## Ge1 Ir1 Si3 V3 in R3, on the lattice of Co3IrGeSi3
r²SCAN results
lowest zone-center optical phonon frequency (negative if imaginary): 140.9 cm^-1

## Cl6 Cs2 Ga1 Li1 in P-3m1
GGA-PBEsol results
average electron effective mass: 0.75 m_e

## Al1 In1 P1 Sb1 in Cm
r²SCAN results
unit cell dimension a: 14.19 Å
lattice parameter b: 4.244 Å
lattice parameter c: 7.360 Å
ρ: 4.482 g/cm³
mean distance to the closest neighbouring atom: 2.510 Å
conventional unit-cell parameter β: 99.99 °

## Al3 In1 P2 Sb2 in Cm, +0.75% shear strain between [010] and [001]
GGA-PBEsol results
lowest zone-center optical phonon frequency (negative if imaginary): 41.58 cm^-1